Within r²SCAN+rVV10//rev-vdW-DF2, cyclo[CH2CH2CH2CH2CH2CH2CH2CH] adsorbed on Ru(0001) (remark: the same calculation in rev-vdW-DF2 missed its lab check) is found to have a formation energy referenced to gas-phase CH4 and H2 of 5.53 eV. Within DD-PBE0, one added water molecule (whole or as two hydroxyls) in amorphous In-Ga-Zn oxide (In:Ga:Zn = 1:3:6) (at a site beside a void where it rests at charge 0 as two hydroxyls, with O bonded to Zn at 1.95 Å, Zn at 1.99 Å, Ga at 2.29 Å, and O bonded to Zn at 1.95 Å, Zn at 2.02 Å, Fermi level at the conduction band minimum, against water vapour) (remark: a learned potential made the glass; not checked against measurements, and a related check on crystals missed; without dispersion; one site in one model) is found to have an E^f (q = 0) of -0.59 eV. RhCl on the (111) surface of rhodium precovered with 9.9 oxygen atoms per nm² (slab area 1.01 × 10⁻¹⁴ cm² per cell) was studied in r²SCAN+rVV10//rev-vdW-DF2 (remark: the same calculation in rev-vdW-DF2 missed its lab check on clean surfaces; the layer rearranges into a higher form than its reference, and a lower one may exist; the search may have missed a lower arrangement of the layer; the slab's lower magnetic state isn't used), where its formation energy (reference species: Rh(s), HCl(g), H2(g)) equals 0.87 eV and its change in adsorption energy relative to the clean surface (positive = weaker binding) equals 0.76 eV. Mo(N(CH3)2)2(NH) adsorbed on Mo/N-terminated β-Mo2N(001) was studied in r²SCAN+rVV10//rev-vdW-DF2 (remark: the same calculation in rev-vdW-DF2 missed its lab check), where its formation energy (reference phases: Mo(s), CH4(g), NH3(g), H2(g)) equals 1.68 eV. H adsorbed on the Si-terminated (112) surface of tetragonal MoSi2 with 3.2 preadsorbed Cl atoms per nm² (slab area 1.24 × 10⁻¹⁴ cm² per cell) was studied in optB88-vdW//rev-vdW-DF2 (remark: the same calculation in rev-vdW-DF2 missed its lab check on clean surfaces), where its H2(g)-referenced formation energy equals -0.30 eV and its change in adsorption energy relative to the clean surface (positive = weaker binding) equals 0.24 eV. Within optB88-vdW//rev-vdW-DF2, cyclo[C(CH3)(SiCl2)CHCHCHCH] adsorbed on Si-terminated PtSi(011) (axes b < a < c) (remark: the same calculation in rev-vdW-DF2 missed its lab check) is found to have a formation energy ΔEf with respect to gaseous CH4, SiH4, HCl and H2 of 2.26 eV. Within optB88-vdW//rev-vdW-DF2, PO adsorbed on Si-terminated IrSi(011) (axes b < a < c) (remark: the same calculation in rev-vdW-DF2 missed its lab check) is found to have an E_f [H2O(g)/PH3(g)/H2(g) reference] of -1.93 eV. Within RPBE//rev-vdW-DF2, CH2CC adsorbed on the Mo (111) facet (remark: the same calculation in rev-vdW-DF2 missed its lab check) is found to have a formation energy referenced to gas-phase CH4 and H2 of 3.13 eV. self-trapped holes (a peroxide at charge +2) in amorphous Ga-Zn oxide (Ga:Zn = 5:1) (on atoms within a few Å of an O site at the top of the valence band, originally bonded to Ga at 1.83 Å, Ga at 1.84 Å, Zn at 2.01 Å, Fermi level at the conduction band minimum, against the perfect film) was studied in hybrid DFT (HSE06) (remark: a learned potential made the glass; not checked against measurements, and a related check on crystals missed; a single hole may be bound too weakly; one site in one model; a lower form of another sort isn't counted), where its E^f (q = +1) equals 3.47 eV. CHCHCCHCHCHC adsorbed on the Pt (111) facet was studied in optB88-vdW//rev-vdW-DF2 (remark: the same calculation in rev-vdW-DF2 missed its lab check), where its formation energy referenced to gas-phase CH4 and H2 equals 7.05 eV. Within RPBE//rev-vdW-DF2, CHCHCHC adsorbed on Al-terminated RuAl(100) (remark: the same calculation in rev-vdW-DF2 missed its lab check) is found to have a formation energy referenced to gas-phase CH4 and H2 of 6.48 eV. Within optB88-vdW//rev-vdW-DF2, atomic C adsorbed on Ni/Si-terminated NiSi(010) (axes b < a < c) (remark: the same calculation in rev-vdW-DF2 missed its lab check) is found to have a formation energy referenced to gas-phase CH4 and H2 of 1.79 eV. Ta(NH2)Cp2 adsorbed on N-terminated ε-TaN(10-11) was studied in optB88-vdW//rev-vdW-DF2 (remark: the same calculation in rev-vdW-DF2 missed its lab check), where its formation energy (reference phases: Ta(s), CH4(g), NH3(g), H2(g)) equals 6.84 eV. the Si-on-C substitutional center near the interface of SiO2 with the polar basal planes of 4H-SiC (0.4 Å into the 4H-SiC from interface 2, the C face, (000-1), of 4H-SiC against SiO2, at a site bonded to 4 Si, Fermi level at the VBM of 4H-SiC, against Si and graphite) was studied in HISS (remark: one site in one model; includes a wider rearrangement of the stack; not checked against measurements), where its defect formation energy E_f for q = +2 equals 3.95 eV. Within RPBE//rev-vdW-DF2, cyclo[CH(O)CH2CHCHCHCH2CH2CH] adsorbed on Cu(111) (remark: the same calculation in rev-vdW-DF2 missed its lab check) is found to have an E_f [H2O(g)/CH4(g)/H2(g) reference] of 12.27 eV. Cl occupying the oxygen site in a-InGaZnO4 (original O coordination: 1 Zn at 1.97 Å, 1 Ga at 2.01 Å, 2 In at 2.11 and 2.54 Å, electron chemical potential at the CBM, referred to half a molecule each of Cl2 and O2) was studied in HISS (remark: a learned potential made the glass; not checked against measurements; one site in one model; includes a lasting rearrangement of the glass), where its E^f (q = -1) equals 3.00 eV.